[r2SCAN meta-GGA] NiCu3Ga (space group Cmcm): Drude plasma frequency = 5.94 eV, rms electron group velocity at E_F = 6.68 ×10⁵ m/s, electrical resistivity times electron MFP = 9.62 ×10⁻¹⁶ Ω m², minimum plasma energy ħω_p = 5.26 eV, max. plasma freq. = 6.51 eV, product of resistivity and electron mean free path along the most favourable axis = 7.86 ×10⁻¹⁶ Ω m²
[r2SCAN meta-GGA] RaSi4O9 (space group P-6c2): effective mass of holes in the a–b plane = 7.1 mₑ, hole mass parallel to the c-axis = 1.1 mₑ
[r²SCAN+rVV10] KInSiS4 (space group Cmcm): DOS effective mass m_d* of the conduction band = 0.44 mₑ, effective density of states in the conduction band at room temperature = 7.3e+18 cm⁻³, spacing of the two lowest CBs = 0.54 eV, effective mass of a hole (m*_h) = 1.7 mₑ, m_h* (DOS) = 5.4 mₑ, valence band effective density of states N_v at room temperature = 3.2e+20 cm⁻³
[r2SCAN meta-GGA] platinum silver boride Pt6AgB3 (space group Cm): Im ε_inter at ħω = 3 eV = 13, Im ε_inter at ħω = 5 eV = 8.0